## a Si vacancy with added 3 H near the interface of amorphous SiO2 on amorphous InGaZnO4, 1.8 Å into the amorphous SiO2 from interface 1
HSE06 results
remark: one site in one model; shallow levels aren't counted; includes a wider rearrangement of the stack
stable charge with the Fermi level at the VBM of amorphous InGaZnO4: 3 e
stable charge with the Fermi level at the CBM of amorphous InGaZnO4: -1 e